Simulation summary

The (110) surface of Ga2PBi (I-42d) (6.2 Å film) was studied in WC, where its theoretical band gap Eg equals 0.00 eV.

Ca substituting for La in La2C2N4O (C2/c) (1 in 8) was studied in r²SCAN, where its substitution energy equals 3.44 eV.

Within optB88-vdW, a Ga substitutional on Pd (11-fold site) in trigonal GePd2 (#157) (1/18 substitution) (remark: doubtful: it includes the strain energy of another functional's geometry) is found to have a substitution energy of 0.61 eV.

LuMn2C2 (Fddd) was studied in PBEsol, where its formation energy equals -0.39 eV per atom.

Within HSE03, Ru5Ni2 (R-3m) is found to have a DOS near EF (about ±0.2 eV) of 1.032 states/eV per atom.

Within PBEsol, a neutral Pd vacancy in Pd2Ag7 (P-62m) (27-atom cell, Ag-rich) (remark: doubtful: a reported test of magnetic order or of stability may not show what is said of it) is found to have a ΔEf of 0.93 eV.

A sheet of Bi2In2Sb2Te9 (C2/m) (2 layers) was studied in LDA, where its theoretical band gap Eg equals 0.26 eV.

The (11-20) surface of Ba2CuZn (R3m) (8.9 Å film) was studied in PBEsol, where its electron work function equals 2.63 eV.

Ag substituting for Rh in NbRh (P4/mmm) (1 in 16) was studied in PBEsol, where its DOS near EF (about ±0.4 eV) equals 0.824 states/eV per atom.

orthorhombic Fe2MnNi4Pt (#38) was studied in WC (remark: doubtful: it includes the strain energy of another functional's geometry), where its formation energy equals -0.08 eV per atom.

Within PBEsol+DMFT, As substituting for Ge in BaMnGa2Ge (P2/m) (1 in 6) is found to have a highest long-lived on-site d-electron moment in the paramagnetic (PM) phase of 0.625 μ_B and a maximum instantaneous local moment of a d shell of 2.067 μ_B.

Ga3Al5P8 (Amm2) was studied in DD-r2SCANH, where its theoretical max. energy gap near EF equals 2.472 eV and its theoretical energy gap between occupied and unoccupied states equals 2.472 eV.

Within HSE06, a (110) film of Sc3RuAg2 (about 9 Å thick (on the ordered crystal's own axes), with Cu for the outermost Ag) is found to have an electron work function of 3.52 eV.

Within N12, an Au substitutional on Ag (next to 1 Ag, 1 In and 7 La) in triclinic Ag3InLa3 (#2) (1/12 substitution) (remark: doubtful: it includes the strain energy of another functional's geometry) is found to have a substitution energy of -0.95 eV.

Within PBEsol, a neutral Pd-site vacancy (site 3 of 3) in orthorhombic CuPd5Sn2 (#55) (supercell size: 32 atoms) is found to have a DOS near EF (about ±0.4 eV) of 0.366 states/eV per atom.

C substituting for O (next to 1 Ta) in Ba4CaTa3O12 (Im-3m) (8.33% C) was studied in PBEsol, where its DOS near EF (about ±0.4 eV) equals 0.295 states/eV per atom.

Within LDA, a Re substitutional on Mg (4-fold site) in tetragonal BMg3N3 (#123) (1/24 substitution) (remark: doubtful: the moment doesn't fit the electron count, so bands are partly filled on this k-mesh) is found to have a total magnetization of the cell of 1.222 μ_B and a maximum local spin moment of 0.800 μ_B.

An As substitutional on In in 3R-AgInO2 (1/7 substitution) was studied in r²SCAN, where its substitution energy equals 2.72 eV.

A Si substitutional on As in hexagonal AsCa3P2 (#189) (1/6 substitution) was studied in SCAN+rVV10 (remark: doubtful: the moment doesn't fit the electron count, so bands are partly filled on this k-mesh), where its theoretical max. energy gap near EF equals 0.256 eV and its theoretical energy gap between occupied and unoccupied states equals 0.000 eV.

Within r2SCAN+SOC, the (10-10) surface of Mg3Y2Cu (P63/mmc) (10.2 Å film) is found to have a DOS near EF (about ±0.2 eV) of 0.837 states/eV per atom.

Within PBEsol+SOC, a (100) slab of monoclinic Co2Pt (#12) (film thickness 3.9 Å) is found to have an E_surf of 2.59 J m-2.

The (100) surface of AgCu7 (I4/mmm) (5.5 Å film) was studied in HSE06, where its electron work function equals 4.34 eV.

A neutral O-site vacancy in tetragonal CsO2 (supercell size: 24 atoms) was studied in LDA, where its DOS near EF (about ±0.4 eV) equals 1.750 states/eV per atom.

RuNi7 (Fm-3m) was studied in PBEsol, where its DOS near EF (about ±0.4 eV) equals 1.613 states/eV per atom, its near-EF spin polarization equals -35.37 % and its maximum local spin moment equals 0.791 μ_B.